Task: estimate the HSE06 + transition-state theory with r2SCAN prefactors result for an O vacancy holding two H in amorphous In-Zn oxide (In:Zn = 1:5) (avg. over sites) (remark: a learned potential made the glass; not checked against measurements; a larger cell would probably lower r2SCAN's barrier at most sites).
Answer: log10 of the lowest-barrier hop rate per second, two H on metals → one H on metal + hydroxyl, charge 0, 100 °C -0.9, log10 of the lowest-barrier hop rate per second, two H on metals → one H on metal + hydroxyl, charge 0, 250 °C 3.1 and log10 of the lowest-barrier hop rate per second, two H on metals → one H on metal + hydroxyl, charge 0, 400 °C 5.5

Q: What does r2SCAN + transition-state theory give for H_i in a-In-Ga-Zn-O (In:Ga:Zn = 2:1:2) (avg. over sites) (remark: a learned potential made the glass; not checked against measurements)?
A: The order of magnitude (log10) of the per-second rate at which the proton moves to another O by its lowest-barrier hop at 100 °C, charge state +1 is 5.0, the order of magnitude (log10) of the per-second rate at which the proton moves to another O by its lowest-barrier hop at 250 °C, charge state +1 is 7.4 and the order of magnitude (log10) of the per-second rate at which the proton moves to another O by its lowest-barrier hop at 400 °C, charge state +1 is 8.6.

Task: estimate the r2SCAN + transition-state theory result for hydrogen substituting for oxygen (H_O) in amorphous InGaZnO4 generated with a cooling rate of 3 K/ps (avg. over sites) (remark: a learned potential made the glass; not checked against measurements; in r2SCAN it would probably ionise first at some sites).
Answer: log10 of the jump rate in Hz at 100 °C, lowest-barrier H hop between metal neighbours, charge state +1 -9.1, log10 of the jump rate in Hz at 250 °C, lowest-barrier H hop between metal neighbours, charge state +1 -2.6 and log10 of the jump rate in Hz at 400 °C, lowest-barrier H hop between metal neighbours, charge state +1 1.0

Q: What does HSE06 + transition-state theory with r2SCAN prefactors give for interstitial H in amorphous In-Ga-Zn oxide (In:Ga:Zn = 4:1:1) (mean over sites) (remark: a learned potential made the glass; not checked against measurements; in r2SCAN it would probably ionise first at some sites)?
A: The log10 of the jump rate in Hz at 100 °C, lowest-barrier H hop between metal neighbours, charge state -1 is 1.5, the log10 of the jump rate in Hz at 250 °C, lowest-barrier H hop between metal neighbours, charge state -1 is 4.8 and the log10 of the jump rate in Hz at 400 °C, lowest-barrier H hop between metal neighbours, charge state -1 is 6.7.

Task: estimate the r2SCAN + transition-state theory result for an O vacancy in amorphous In-Ga oxide (In:Ga = 1:1) (mean over sites) (remark: a learned potential made the glass; not checked against measurements).
Answer: lg(k/s⁻¹) of lowest-barrier vacancy hopping at 100 °C in charge state +2 3.8, lg(k/s⁻¹) of lowest-barrier vacancy hopping at 250 °C in charge state +2 6.5 and lg(k/s⁻¹) of lowest-barrier vacancy hopping at 400 °C in charge state +2 8.0

Task: estimate the HSE06 (relaxed in HSE06) + transition-state theory with r2SCAN prefactors result for an O vacancy holding one H in amorphous In-Ga-Zn oxide (In:Ga:Zn = 3:1:2) (mean over sites) (remark: a learned potential made the glass; not checked against measurements; in r2SCAN it would probably ionise first at some sites).
Answer: lg(k/s⁻¹) at 100 °C of the lowest-barrier reaction turning metal-bound H into hydroxyl, q = +1 -2.6, lg(k/s⁻¹) at 250 °C of the lowest-barrier reaction turning metal-bound H into hydroxyl, q = +1 1.9 and lg(k/s⁻¹) at 400 °C of the lowest-barrier reaction turning metal-bound H into hydroxyl, q = +1 4.5

Q: What does DD-PBE0 + transition-state theory with r2SCAN prefactors give for one H trapped in an O vacancy in amorphous In2O3 (avg. over sites) (remark: a learned potential made the glass; not checked against measurements; in r2SCAN it would probably ionise first at most sites)?
A: The log10 of the jump rate in Hz at 100 °C, lowest-barrier H hop between metal neighbours, charge state +1 is -10.6, the log10 of the jump rate in Hz at 250 °C, lowest-barrier H hop between metal neighbours, charge state +1 is -3.7 and the log10 of the jump rate in Hz at 400 °C, lowest-barrier H hop between metal neighbours, charge state +1 is 0.1.

Q: What does HISS + transition-state theory with r2SCAN prefactors give for interstitial H in amorphous In-Ga oxide (In:Ga = 2:1) (mean over sites) (remark: a learned potential made the glass; not checked against measurements)?
A: The order of magnitude (log10) of the per-second rate at which the proton moves to another O by its lowest-barrier hop at 100 °C, charge state +1 is 3.2, the order of magnitude (log10) of the per-second rate at which the proton moves to another O by its lowest-barrier hop at 250 °C, charge state +1 is 6.0 and the order of magnitude (log10) of the per-second rate at which the proton moves to another O by its lowest-barrier hop at 400 °C, charge state +1 is 7.5.